First-principles data

* monoclinic LiLaY2TiO7 in P21: HSE06 theoretical smallest direct gap 4.91 eV, theoretical energy gap including spin-orbit interaction 4.87 eV
* monoclinic PbBiFeMoO6F in Cc: r2SCAN+rVV10 E_form -1.70 eV atom⁻¹
* trigonal Fe3SbO6 in P-3: r2SCAN+U+rVV10 crystal density 4.53 g cm⁻³, formation energy with respect to competing phases 225 meV per atom
* tetragonal Ir4GaAl2 intermetallic in I4/mmm, (1 1 0) facet: r²SCAN surface formation energy 1.96 J/m²